Simulation summary

ZrO<sub>2</sub> (zirconium dioxide) (space group C2/m, no. 12) was studied in SCAN, where its electron effective mass equals 2.25 m₀. Within r²SCAN, ordered Ga<sub>0.75</sub>Al<sub>0.25</sub>N (space group Pm, no. 6) is found to have an electron effective mass of 0.22 m₀. ordered Ge<sub>0.125</sub>Si<sub>0.875</sub>C (space group R3m, no. 160) was studied in rSCAN, where its electron effective mass equals 0.46 m₀. Within PBE, YAlO<sub>3</sub> (space group P3m1, no. 156) is found to have an electron effective mass of 0.38 m₀. ScYSi<sub>2</sub>O<sub>7</sub> (space group C2/m, no. 12) (C2 chemical order, 67% hetero-pairs) was studied in PBEsol, where its electron effective mass equals 1.94 m₀. Within LDA, a two-dimensional (2D) nanosheet of Sc<sub>2</sub>Ge<sub>2</sub>Se<sub>5</sub> (under an in-plane biaxial strain of -1%) (remark: doubtful) is found to have an electron effective mass of 0.17 m₀. Within revPBE+D3(BJ), InGaSTe (space group Pmn21) (-3% uniaxial strain along [100]) (remark: doubtful) is found to have an electron effective mass of 0.30 m₀. Within AM05, HfSn2SiO8 (space group P3m1) is found to have an electron effective mass of 0.71 m₀.